First-principles data

A Ga atom (neighbours O at 1.87, 1.88, 1.89, 1.99 and 2.12 Å; nearest metal Zn at 2.88 Å; 2.62 Å from the defect) at interstitial H (charge 0; as H on metal; nearest metals Zn at 2.0 Å, Ga at 2.1 Å, Ga at 2.6 Å, Ga at 2.9 Å and Ga at 3.2 Å) in amorphous 1:4:1 indium-gallium-zinc oxide was studied in HSE06 on r²SCAN geometries (remark: a learned potential made the glass; this form is never the stable one in HSE06), where its net s spin on the atom (in its PAW sphere) equals -0.002 electrons, its net p spin on the atom (in its PAW sphere) equals -0.003 electrons and its net d spin on the atom (in its PAW sphere) equals 0.000 electrons.
An In atom (neighbours O at 2.15, 2.26, 2.30 and 2.31 Å; nearest metal Zn at 3.13 Å; 3.27 Å from the defect) with the most spin in its sphere at an O vacancy holding one H (charge 0; as H on metal; the missing O was bonded to 2 In and 1 Ga; nearest metals Ga at 1.7 Å, In at 2.3 Å, In at 3.3 Å, Ga at 3.5 Å and Zn at 3.7 Å) in amorphous InGaZnO4 (cooled at 270 K/ps) was studied in HSE06 on r²SCAN geometries (remark: a learned potential made the glass; this form is never the stable one in HSE06), where its net s spin on the atom (in its PAW sphere) equals 0.259 electrons, its net p spin on the atom (in its PAW sphere) equals 0.080 electrons and its net d spin on the atom (in its PAW sphere) equals 0.002 electrons.
A Zn atom (neighbours O at 1.87 and 1.90 Å; nearest metal Zn at 2.90 Å; 1.74 Å from the defect) with the most spin in its sphere at an O vacancy (charge +1; the missing O was bonded to 1 Ga and 3 Zn; nearest metals Zn at 1.7 Å, Zn at 2.0 Å, Zn at 2.6 Å, Ga at 2.7 Å and Ga at 3.4 Å) in amorphous 1:3:6 indium-gallium-zinc oxide was studied in LAK on r²SCAN geometries (remark: a learned potential made the glass; this form is never the stable one in HSE06), where its net s spin on the atom (in its PAW sphere) equals 0.114 electrons, its net p spin on the atom (in its PAW sphere) equals 0.076 electrons and its net d spin on the atom (in its PAW sphere) equals -0.003 electrons.
Within LAK on r²SCAN geometries, a Ga atom (neighbours O at 1.82, 1.83, 1.83 and 1.88 Å; nearest metal Ga at 3.03 Å; 2.47 Å from the defect) at interstitial H (charge 0; as H on metal; nearest metals Zn at 1.8 Å, Zn at 1.9 Å, Ga at 2.5 Å, Ga at 3.2 Å and Zn at 3.5 Å) in amorphous oxide of Ga and Zn in the atomic ratio 1:1 (remark: a learned potential made the glass; the structure isn't a minimum in HSE06; this form is never the stable one in HSE06) is found to have a net s spin on the atom (in its PAW sphere) of -0.002 electrons, a net p spin on the atom (in its PAW sphere) of -0.004 electrons and a net d spin on the atom (in its PAW sphere) of -0.001 electrons.
Within r²SCAN, an O atom (neighbours Zn at 1.89 Å (which has 3 O), Ga at 1.89 Å (3 O), Zn at 2.08 Å (4 O), Zn at 2.10 Å (4 O); 2.57 Å from the defect) at an O vacancy (charge +1; the missing O was bonded to 1 Ga and 2 Zn; nearest metals Ga at 1.8 Å, Zn at 1.9 Å, Zn at 2.6 Å, Zn at 2.8 Å and Zn at 2.9 Å) in amorphous oxide of Ga and Zn in the atomic ratio 1:5 (remark: a learned potential made the glass; this form is never the stable one in HSE06) is found to have a net s spin on the atom (in its PAW sphere) of 0.007 electrons and a net p spin on the atom (in its PAW sphere) of 0.046 electrons.
A Zn atom (neighbours O at 1.91, 1.92 and 1.95 Å; nearest metal In at 2.84 Å; 1.73 Å from the defect) at an O vacancy (charge +1; the missing O was bonded to 2 In and 1 Zn; nearest metals Zn at 1.7 Å, In at 1.8 Å, In at 2.3 Å, In at 3.3 Å and Zn at 3.6 Å) in amorphous oxide of In and Zn in the atomic ratio 1:2 was studied in HSE06 on r²SCAN geometries (remark: a learned potential made the glass; this form is never the stable one in HSE06), where its net s spin on the atom (in its PAW sphere) equals 0.031 electrons, its net p spin on the atom (in its PAW sphere) equals 0.051 electrons and its net d spin on the atom (in its PAW sphere) equals 0.010 electrons.
An In atom (neighbours O at 2.09, 2.12, 2.14, 2.17 and 2.29 Å; nearest metal In at 3.03 Å; 2.27 Å from the defect) at an O vacancy (charge +1; the missing O was bonded to 4 In; nearest metals In at 2.0 Å, In at 2.0 Å, In at 2.3 Å, In at 3.6 Å and In at 3.7 Å) in amorphous In-Ga-Zn oxide (In:Ga:Zn = 5:1:3) was studied in HSE06 on r²SCAN geometries (remark: a learned potential made the glass; it may ionize in a larger cell; this form is never the stable one in HSE06), where its net s spin on the atom (in its PAW sphere) equals 0.014 electrons, its net p spin on the atom (in its PAW sphere) equals 0.018 electrons and its net d spin on the atom (in its PAW sphere) equals 0.007 electrons.
Within HSE06 on r²SCAN geometries, a Ga atom (neighbours O at 1.82, 1.87 and 1.89 Å; nearest metal Ga at 2.83 Å; 1.71 Å from the defect) with the most spin in its sphere at an O vacancy (charge +1; the missing O was bonded to 3 Ga and 1 Zn; nearest metals Ga at 1.7 Å, Ga at 2.1 Å, Ga at 2.1 Å, Zn at 2.7 Å and Ga at 3.5 Å) in amorphous oxide of Ga and Zn in the atomic ratio 5:1 (remark: a learned potential made the glass; this form is never the stable one in HSE06) is found to have a net s spin on the atom (in its PAW sphere) of 0.084 electrons, a net p spin on the atom (in its PAW sphere) of 0.103 electrons and a net d spin on the atom (in its PAW sphere) of 0.014 electrons.
Within HSE06 on r²SCAN geometries, an In atom (neighbours O at 2.09, 2.18, 2.20, 2.20 and 2.22 Å; nearest metal Zn at 3.05 Å; 4.85 Å from the defect) at an O vacancy (charge +1; the missing O was bonded to 2 In and 2 Zn; nearest metals Zn at 1.8 Å, Zn at 1.9 Å, In at 2.2 Å, In at 2.6 Å and Ga at 3.3 Å) in amorphous 2:1:2 indium-gallium-zinc oxide (remark: a learned potential made the glass; it may ionize in a larger cell; this form is never the stable one in HSE06) is found to have a net s spin on the atom (in its PAW sphere) of 0.003 electrons, a net p spin on the atom (in its PAW sphere) of 0.000 electrons and a net d spin on the atom (in its PAW sphere) of 0.000 electrons.
Within LAK on r²SCAN geometries, an In atom (neighbours O at 2.03, 2.03, 2.08 and 2.12 Å; nearest metal Zn at 3.13 Å; 2.14 Å from the defect) at an O vacancy (charge +1; the missing O was bonded to 1 In and 3 Zn; nearest metals Zn at 1.7 Å, Zn at 1.9 Å, In at 2.1 Å, Zn at 2.5 Å and Ga at 3.6 Å) in amorphous 1:1:4 indium-gallium-zinc oxide (remark: a learned potential made the glass; it may ionize in a larger cell; this form is never the stable one in HSE06) is found to have a net s spin on the atom (in its PAW sphere) of 0.011 electrons, a net p spin on the atom (in its PAW sphere) of 0.012 electrons and a net d spin on the atom (in its PAW sphere) of 0.010 electrons.
Within r²SCAN, an H atom (neighbours Zn at 1.74 Å (which has 4 O), In at 1.87 Å (5 O), In at 2.37 Å (5 O); nearest O at 2.60 and 2.63 Å) at an O vacancy holding one H (charge 0; as H on metal; the missing O was bonded to 2 In, 1 Ga and 1 Zn; nearest metals Zn at 1.9 Å, Ga at 2.0 Å, In at 2.1 Å, In at 2.2 Å and Ga at 3.7 Å) in amorphous In-Ga-Zn oxide (In:Ga:Zn = 3:1:2) (remark: a learned potential made the glass; it may ionize in a larger cell; this form is never the stable one in HSE06) is found to have a net s spin on the atom (in its PAW sphere) of 0.016 electrons.
An O atom (neighbours Ga at 2.02 Å (which has 5 O), In at 2.07 Å (4 O), In at 2.11 Å (5 O); 2.94 Å from the defect) at an O vacancy (charge +1; the missing O was bonded to 4 In; nearest metals In at 2.1 Å, In at 2.2 Å, In at 2.4 Å, In at 2.5 Å and Ga at 3.4 Å) in amorphous oxide of In and Ga in the atomic ratio 2:1 was studied in LAK on r²SCAN geometries (remark: a learned potential made the glass; it may ionize in a larger cell; this form is never the stable one in HSE06), where its net s spin on the atom (in its PAW sphere) equals 0.007 electrons and its net p spin on the atom (in its PAW sphere) equals 0.063 electrons.
An O atom (neighbours Zn at 1.97 Å (which has 4 O), Zn at 1.99 Å (4 O), In at 2.16 Å (6 O), In at 2.24 Å (6 O); H at 2.16 Å; 2.16 Å from the defect) at interstitial H (charge 0; as H on metal; nearest metals Zn at 1.8 Å, Ga at 2.6 Å, Zn at 2.8 Å, In at 2.8 Å and In at 3.1 Å) in amorphous In-Ga-Zn oxide (In:Ga:Zn = 4:2:3) was studied in LAK on r²SCAN geometries (remark: a learned potential made the glass; the structure isn't a minimum in HSE06; this form is never the stable one in HSE06), where its net s spin on the atom (in its PAW sphere) equals 0.009 electrons and its net p spin on the atom (in its PAW sphere) equals 0.143 electrons.
Within HSE06 on r²SCAN geometries, an In atom (neighbours O at 2.05, 2.09, 2.14 and 2.21 Å; nearest metal In at 3.06 Å; 2.27 Å from the defect) at an O vacancy (charge +1; the missing O was bonded to 2 In and 2 Zn; nearest metals Zn at 2.0 Å, In at 2.1 Å, In at 2.3 Å, Zn at 2.5 Å and In at 3.2 Å) in amorphous 1:1:2 indium-gallium-zinc oxide (remark: a learned potential made the glass; this form is never the stable one in HSE06) is found to have a net s spin on the atom (in its PAW sphere) of 0.027 electrons, a net p spin on the atom (in its PAW sphere) of 0.011 electrons and a net d spin on the atom (in its PAW sphere) of 0.005 electrons.
Within LAK on r²SCAN geometries, an O atom (neighbours Ga at 1.92 Å (which has 5 O), In at 2.12 Å (6 O), In at 2.12 Å (4 O); 4.43 Å from the defect) at an O vacancy holding one H (charge 0; as H on metal; the missing O was bonded to 1 In and 2 Ga; nearest metals Ga at 1.6 Å, Ga at 1.7 Å, In at 2.9 Å, Ga at 3.1 Å and Ga at 3.2 Å) in amorphous oxide of In and Ga in the atomic ratio 1:2 (remark: a learned potential made the glass; this form is never the stable one in HSE06) is found to have a net s spin on the atom (in its PAW sphere) of 0.006 electrons and a net p spin on the atom (in its PAW sphere) of 0.058 electrons.
An In atom (neighbours O at 2.08, 2.09, 2.15, 2.20 and 2.32 Å; nearest metal Zn at 2.99 Å; 4.6 Å from the defect) at an O vacancy (charge +1; the missing O was bonded to 2 In and 2 Zn; nearest metals In at 1.8 Å, Zn at 1.8 Å, Zn at 2.4 Å, In at 2.4 Å and Zn at 3.7 Å) in amorphous 2:1:3 indium-gallium-zinc oxide was studied in HSE06 on r²SCAN geometries (remark: a learned potential made the glass; it may ionize in a larger cell; this form is never the stable one in HSE06), where its net s spin on the atom (in its PAW sphere) equals 0.005 electrons, its net p spin on the atom (in its PAW sphere) equals 0.002 electrons and its net d spin on the atom (in its PAW sphere) equals 0.001 electrons.
Within r²SCAN, an O atom (neighbours In at 2.07 Å (which has 3 O), In at 2.16 Å (6 O), In at 2.28 Å (6 O), In at 2.36 Å (6 O); 3.08 Å from the defect) at an O vacancy (charge +1; the missing O was bonded to 3 In; nearest metals In at 1.8 Å, In at 2.0 Å, In at 2.2 Å, In at 3.6 Å and In at 3.6 Å) in amorphous oxide of In and Zn in the atomic ratio 5:1 (remark: a learned potential made the glass; this form is never the stable one in HSE06) is found to have a net s spin on the atom (in its PAW sphere) of 0.003 electrons and a net p spin on the atom (in its PAW sphere) of 0.062 electrons.
Within r²SCAN, an In atom (neighbours O at 2.04, 2.10, 2.16, 2.22 and 2.34 Å; nearest metal Ga at 3.16 Å; 2.38 Å from the defect) at an O vacancy (charge +1; the missing O was bonded to 3 In and 1 Ga; nearest metals Ga at 1.8 Å, In at 2.3 Å, In at 2.4 Å, In at 3.2 Å and In at 3.7 Å) in amorphous oxide of In and Ga in the atomic ratio 3:1 (remark: a learned potential made the glass; it may ionize in a larger cell; this form is never the stable one in HSE06) is found to have a net s spin on the atom (in its PAW sphere) of 0.009 electrons, a net p spin on the atom (in its PAW sphere) of 0.004 electrons and a net d spin on the atom (in its PAW sphere) of 0.003 electrons.
An O atom (neighbours Ga at 1.79 Å (which has 3 O), Zn at 1.94 Å (4 O), Zn at 1.97 Å (4 O); 2.81 Å from the defect) at an O vacancy (charge +1; the missing O was bonded to 1 Ga and 3 Zn; nearest metals Ga at 1.6 Å, Zn at 2.0 Å, Zn at 2.2 Å, Zn at 2.3 Å and Zn at 3.2 Å) in amorphous Ga-Zn oxide (Ga:Zn = 1:2) was studied in LAK on r²SCAN geometries (remark: a learned potential made the glass; this form is never the stable one in HSE06), where its net s spin on the atom (in its PAW sphere) equals 0.005 electrons and its net p spin on the atom (in its PAW sphere) equals 0.079 electrons.
Within HSE06 on r²SCAN geometries, a Ga atom (neighbours O at 1.85, 1.92, 1.93, 1.95 and 1.97 Å; nearest metal Ga at 2.84 Å; 5.08 Å from the defect) at an O vacancy (charge +1; the missing O was bonded to 4 Ga; nearest metals Ga at 1.8 Å, Ga at 2.2 Å, Ga at 2.2 Å, Ga at 2.3 Å and Ga at 3.4 Å) in glassy Ga2O3 (remark: a learned potential made the glass; this form is never the stable one in HSE06) is found to have a net s spin on the atom (in its PAW sphere) of 0.003 electrons, a net p spin on the atom (in its PAW sphere) of 0.003 electrons and a net d spin on the atom (in its PAW sphere) of 0.001 electrons.
Within r²SCAN, a Zn atom (neighbours O at 1.95, 2.00, 2.01 and 2.03 Å; nearest metal Zn at 2.71 Å; 4.12 Å from the defect) at an O vacancy (charge +1; the missing O was bonded to 1 In and 2 Ga; nearest metals Ga at 1.8 Å, In at 2.1 Å, Ga at 2.6 Å, Ga at 3.4 Å and Ga at 3.7 Å) in amorphous In-Ga-Zn oxide (In:Ga:Zn = 2:3:1) (remark: a learned potential made the glass; this form is never the stable one in HSE06) is found to have a net s spin on the atom (in its PAW sphere) of 0.003 electrons, a net p spin on the atom (in its PAW sphere) of 0.001 electrons and a net d spin on the atom (in its PAW sphere) of 0.000 electrons.
Within r²SCAN, an In atom (neighbours O at 2.05, 2.11, 2.24 and 2.26 Å; nearest metal Ga at 2.93 Å; 1.87 Å from the defect) with the most spin in its sphere at an O vacancy (charge +1; the missing O was bonded to 3 In and 1 Ga; nearest metals In at 1.9 Å, In at 2.1 Å, Ga at 2.4 Å, In at 2.6 Å and In at 3.8 Å) in amorphous oxide of In and Ga in the atomic ratio 1:1 (remark: a learned potential made the glass; this form is never the stable one in HSE06) is found to have a net s spin on the atom (in its PAW sphere) of 0.102 electrons, a net p spin on the atom (in its PAW sphere) of 0.089 electrons and a net d spin on the atom (in its PAW sphere) of 0.003 electrons.
An O atom (neighbours Ga at 1.80 Å (which has 3 O), Zn at 1.95 Å (5 O), Zn at 1.99 Å (4 O); 2.61 Å from the defect) at an O vacancy holding one H (charge 0; as H on metal; the missing O was bonded to 1 In and 3 Ga; nearest metals Ga at 1.7 Å, In at 2.2 Å, Ga at 2.3 Å, Ga at 2.4 Å and Ga at 3.0 Å) in amorphous 1:3:2 indium-gallium-zinc oxide was studied in HSE06 on r²SCAN geometries (remark: a learned potential made the glass; this form is never the stable one in HSE06), where its net s spin on the atom (in its PAW sphere) equals 0.002 electrons and its net p spin on the atom (in its PAW sphere) equals 0.040 electrons.
An In atom (neighbours O at 2.07, 2.11, 2.13, 2.16 and 2.39 Å; H at 2.43 Å; nearest metal Zn at 2.99 Å; 2.43 Å from the defect) at interstitial H (charge 0; as H on metal; nearest metals Zn at 1.7 Å, In at 2.1 Å, In at 2.4 Å, In at 3.0 Å and In at 3.3 Å) in amorphous oxide of In and Zn in the atomic ratio 1:1 was studied in r²SCAN (remark: a learned potential made the glass; the structure isn't a minimum in HSE06; this form is never the stable one in HSE06), where its net s spin on the atom (in its PAW sphere) equals -0.003 electrons, its net p spin on the atom (in its PAW sphere) equals -0.003 electrons and its net d spin on the atom (in its PAW sphere) equals 0.001 electrons.
Within r²SCAN, an In atom (neighbours O at 1.97, 2.09, 2.10, 2.23 and 2.33 Å; nearest metal In at 3.13 Å; 2.97 Å from the defect) at interstitial H (charge 0; as H on metal; nearest metals Zn at 1.8 Å, In at 2.4 Å, Ga at 2.7 Å, In at 3.0 Å and Ga at 3.1 Å) in amorphous 10:1:1 indium-gallium-zinc oxide (remark: a learned potential made the glass; this form is never the stable one in HSE06) is found to have a net s spin on the atom (in its PAW sphere) of -0.001 electrons, a net p spin on the atom (in its PAW sphere) of -0.002 electrons and a net d spin on the atom (in its PAW sphere) of 0.000 electrons.
Within r²SCAN, an In atom (neighbours O at 2.10, 2.14, 2.15, 2.20, 2.20 and 2.62 Å; nearest metal Zn at 3.20 Å; 4.19 Å from the defect) at interstitial H (charge 0; as H on metal; nearest metals In at 2.3 Å, Ga at 2.3 Å, In at 2.4 Å, Ga at 2.4 Å and Ga at 2.9 Å) in amorphous In-Ga-Zn oxide (In:Ga:Zn = 2:2:1) (remark: a learned potential made the glass; this form is never the stable one in HSE06) is found to have a net s spin on the atom (in its PAW sphere) of 0.003 electrons, a net p spin on the atom (in its PAW sphere) of 0.004 electrons and a net d spin on the atom (in its PAW sphere) of 0.002 electrons.
Within r²SCAN, a Ga atom (neighbours O at 1.87, 1.92, 1.96 and 2.07 Å; nearest metal Zn at 2.94 Å; 1.86 Å from the defect) with the most spin in its sphere at an O vacancy (charge +1; the missing O was bonded to 1 In, 2 Ga and 1 Zn; nearest metals Ga at 1.8 Å, Ga at 1.9 Å, In at 2.2 Å, Zn at 2.2 Å and In at 3.7 Å) in amorphous 2:1:1 indium-gallium-zinc oxide (remark: a learned potential made the glass; this form is never the stable one in HSE06) is found to have a net s spin on the atom (in its PAW sphere) of 0.032 electrons, a net p spin on the atom (in its PAW sphere) of 0.046 electrons and a net d spin on the atom (in its PAW sphere) of 0.011 electrons.
An In atom (neighbours O at 2.07, 2.10, 2.12, 2.21 and 2.27 Å; nearest metal Zn at 2.98 Å; 4.36 Å from the defect) at interstitial H (charge 0; as H on metal; nearest metals Zn at 1.7 Å, Zn at 1.8 Å, Zn at 2.9 Å, Zn at 3.2 Å and Zn at 3.2 Å) in amorphous In-Zn oxide (In:Zn = 1:5) was studied in LAK on r²SCAN geometries (remark: a learned potential made the glass; this form is never the stable one in HSE06), where its net s spin on the atom (in its PAW sphere) equals -0.001 electrons, its net p spin on the atom (in its PAW sphere) equals 0.000 electrons and its net d spin on the atom (in its PAW sphere) equals 0.001 electrons.
Within HSE06 on r²SCAN geometries, an O atom (neighbours Zn at 1.90 Å (which has 3 O), Zn at 2.08 Å (4 O), Zn at 2.14 Å (4 O), In at 2.21 Å (5 O); 2.59 Å from the defect) at an O vacancy holding two H (charge +1; as two H on metals; the missing O was bonded to 2 In and 2 Zn; nearest metals Zn at 1.8 Å, Zn at 2.4 Å, In at 2.5 Å, In at 2.6 Å and Zn at 2.7 Å) in amorphous oxide of In and Zn in the atomic ratio 1:3 (remark: a learned potential made the glass; the structure isn't a minimum in HSE06; this form is never the stable one in HSE06) is found to have a net s spin on the atom (in its PAW sphere) of 0.001 electrons and a net p spin on the atom (in its PAW sphere) of 0.068 electrons.
Within LAK on r²SCAN geometries, an O atom (neighbours Ga at 1.85 Å (which has 3 O), Ga at 1.86 Å (4 O), Zn at 1.90 Å (4 O); 2.89 Å from the defect) at an O vacancy (charge +1; the missing O was bonded to 2 Ga and 1 Zn; nearest metals Ga at 1.6 Å, Zn at 2.0 Å, Ga at 2.5 Å, Zn at 2.9 Å and Ga at 3.1 Å) in amorphous oxide of Ga and Zn in the atomic ratio 2:1 (remark: a learned potential made the glass; this form is never the stable one in HSE06) is found to have a net s spin on the atom (in its PAW sphere) of 0.005 electrons and a net p spin on the atom (in its PAW sphere) of 0.045 electrons.